Nb2CN [P3m1, no. 156]; DFT-PBE (remark: doubtful: it includes the strain energy of another functional's geometry); E_form: -0.37 eV/atom
In2S2Se [Cc, no. 9]; PBE+D3 (remark: doubtful); D(E) averaged from about 0.4 eV below to about 0.4 eV above EF: 0.024 states/eV per atom